amorphous SiOₓ with x = 1.5 (modelled as Si44O66), reaction Si-Si + HCl → Si-Cl + H-Si of one molecule with one Si-Si bond, at one 2.38 Å bond picked for a low transition state, with the attacked Si bonded to 3 O and 1 Si, and the leaving Si to 2 O and 2 Si at angles of 108°, 108° and 115° to the bond, with the molecule beside it, before it reacts; r2SCAN+rVV10 (remark: the glass is a bond-switching model); Si(attacked)–Si(leaving) distance 2.38 Å; d(Si–Cl) between the attacked atom and the Cl from the molecule 4.09 Å; distance between the attacking molecule's chlorine and the transferring hydrogen 1.29 Å; Si···H distance (leaving atom to transferred atom) 2.78 Å